non-crystalline Al$_2$O$_3$, reaction Al-O + HBr → Al-Br + H-O of one molecule with one Al-O bond, at one 1.88 Å bond picked for a low transition state, with the attacked Al bonded to 5 O, and the leaving O to 3 Al at angles of 94° and 131° to the bond, in the product | r2SCAN+rVV10 (remark: a learned potential made the glass; other bonds change too; the molecule falls apart with no barrier; the attacked bond doesn't fully break) | Bader charge of the attacked Al 2.50 e | Bader charge of the leaving O -1.53 e | Bader charge of the molecule's Br -0.79 e | Bader charge of the transferred H 0.64 e
amorphous HfAl2O5, reaction Al-O + HF → Al-F + H-O of one molecule with one Al-O bond, at one 1.8 Å bond picked for a low transition state, with the attacked Al bonded to 4 O, and the leaving O to 3 Al at angles of 120° and 131° to the bond, before the molecule comes | r2SCAN+rVV10 (remark: a learned potential made the glass) | Bader charge of the attacked Al 2.50 e | Bader charge of the leaving O -1.67 e